Computed values

| Crystal | Symmetry | Theory | Remark | Energy of mixing from MgZr3Ir2NiAl2 and MgZr3Ir2NiGa2 in the Amm2 structure [meV/atom] |
|---|---|---|---|---|
| monoclinic Al1 Ga1 Ir2 Mg1 Ni1 Zr3 | Pm, #6 | HISS | doubtful: it includes the strain energy of another functional's geometry | -6.480 |